With transition-state theory on optB88-vdW//r2SCAN+rVV10, we obtain for (benzene)(1,3-cyclohexadiene)ruthenium adsorbed on a full inhibitor layer of aniline (bound by aniline → C6H6N* + ½ H2; 4.5 per nm²) on clean (100) surface of TiN (1.78 nm² supercell) (remark: not checked against measurements; with estimated vibrations) a log10 of the rate constant of molecular desorption in s⁻¹ (150 °C) of 10.9 and a log10 of the rate constant of molecular desorption in s⁻¹ (250 °C) of 12.3.

With r2SCAN meta-GGA, we obtain for an O atom (bonded to 2 Ga and 2 Zn; 3.88 Å from the defect) at an O vacancy (charge +2; the missing O was bonded to 2 In and 2 Zn; nearest metals In at 2.4 Å, Zn at 2.4 Å, In at 2.4 Å, Zn at 2.5 Å and Zn at 3.2 Å) in melt-quenched amorphous InGaZnO4 (quench rate 270 K/ps) (remark: such values missed their lab check; a learned potential made the glass) a quadrupole coupling C_Q of ¹⁷O of 2.70 MHz and a field-gradient asymmetry η of 0.41.